First-principles data

monoclinic PtPHSe in Pc, monoclinic; Meep, on r2SCAN with the gap of HSE06; extinction ratio of the wire-grid polariser at a wavelength of 248 nm: 42.8 dB; wire grid polarizer transmission (248 nm): 40 %
triclinic Ge₅As₄P₂₅ in P1, triclinic; r2SCAN+rVV10; bulk modulus K: 50 GPa
Ba2AuO4 in I4/mmm; linear response in PBEsol; electron-phonon coupling constant λ: 0.43
Rb2UWSb2O12 in Pmc21; r²SCAN; magnetic moment: 0.00 μB/atom
monoclinic CuNi₆O₁₂ in C2/m, monoclinic; r²SCAN (remark: the magnetic order is undecided); maximum local magnetic moment: 0.36 Bohr magnetons; magnetization: 0.06 T; Fermi-level spin polarization magnitude: 100 %
orthorhombic Zr₂O₃S in Pca2₁, orthorhombic; HSE; calculated minimum direct energy gap: 2.80 eV
ZnBe2Te3 in P63mc, (11-20) surface; r²SCAN; surface energy per unit area: 0.33 J m⁻²
monoclinic K₂₃Bi₉O₂₄ in Cm, monoclinic; HSE; calculated band-gap energy: 2.03 eV
tetragonal BeTa₂SiO₈ in I4̄m2, tetragonal, (100) facet; r²SCAN; ionization potential (IP): 7.78 eV
LuScSbAs in R3m, spin-orbit: if heavy; the Boltzmann equation for a metal (r2SCAN, scaled by Ziman's formula, with PBEsol's spin-orbit correction); r2SCAN Ziman electron-phonon resistivity at 77 K, SOC-corrected where applicable: 2.99 micro-ohm cm
BiF3 in R-3c; r²SCAN; ΔHf: -2.51 eV per atom; vs measured: BiF3 (phase not stated): formation enthalpy = -2.356 eV/atom (298.15 K)
Lu2Ge2O7 in Fdd2; r2SCANh; calculated minimum direct energy gap: 5.27 eV; mass per unit volume: 6.88 g/cc; energy relative to the most stable decomposition products: 59 meV atom⁻¹